First-principles data

| compound | space group | system | method | remark | result |
|---|---|---|---|---|---|
| orthorhombic sodium lead iodide Na₂PbI₄ | Cmmm | Ga on the Pb site, site fraction 1/4 | LDA | doubtful: the moment doesn't fit the electron count, so bands are partly filled on this k-mesh | calculated largest spacing between adjacent energy levels near the Fermi level 1.691 eV; calculated gap between the highest occupied and lowest unoccupied levels 0.000 eV |
| trigonal strontium osmium oxide SrOs₂O₆ | P3̄1m | - | r²SCAN+D3(BJ) | - | V/N 13.7 A^3/atom |
| monoclinic magnesium vanadium iodide MgVI₄ | P2/m | atomically thin sheet, number of layers: 1 | r²SCAN+D3(BJ) | - | cleavage energy 0.21 J/m² |
| rhombohedral barium manganese cobalt oxide Ba₃Mn₂CoO₉ | R3m | neutral Ba-site vacancy (site 1 of 3), calculated in a cell of 30 atoms | AM05 | - | N(E) within ~0.4 eV of EF 0.515 states/eV per atom; spin polarization around the Fermi energy -33.58 %; total magnetization of the cell 3.296 Bohr magnetons; max. atomic spin moment ms 2.463 Bohr magnetons |